Computed values

ordered inverse spinel SnZn2O4 (P4_122), gadolinium-on-tin substitution by DFT (r2SCAN) => number of unpaired non-4f electrons (q = +1) 0.0, number of unpaired non-4f electrons (q = 0) 1, number of unpaired non-4f electrons (q = -1) 0.0